Computed values

1. Ir11AgSn10Te2 (P-3m1): DFT (r2SCAN) mean atomic volume 20.0 Å³/atom
2. Tl₂Cd₁₃Te₁₆(100) (P4̄m2, #115): r²SCAN+rVV10 surface formation energy 0.40 J/m²
3. Li₂SnBr₆ (P4₂/mnm, #136): hybrid DFT (HSE06) computed E_gap 2.33 eV
4. Bi₃Pd₃O₁₁(111) (Pn3̄, #201): DFT (r2SCAN) surface formation energy 1.28 J/m²
5. niobium monosulfide (P4/nmm, #129): r²SCAN+rVV10 elastic shear modulus 67 GPa, elastic modulus (E) 175 GPa
6. MoP₂O₆ (C2/c, #15): r²SCAN+U elastic shear modulus 19 GPa, elastic modulus (E) 50 GPa
7. BiScSiO₅(001) (P2₁/c, #14): DFT (r2SCAN) surface formation energy 0.97 J/m²
8. Mg₅Pt₆Tl (P4/mmm, #123): DFT (PBEsol) density 13.03 g/cm3, decomposition energy (negative if stable) 50 meV per atom, density of states at the Fermi energy 0.25 per eV per atom